r2SCAN gives an O vacancy near the interface of nitrided SiO2 on 4H-SiC(11-20) (2.6 Å into the amorphous SiO2 from interface 1, at a site bonded to 2 Si) (remark: one site in one model; one charge is only metastable; a charge may be bound only by the small cell; the same calculation in HSE06 missed its lab check) an ε(+1/0) − E_VBM, 4H-SiC of -1.67 eV.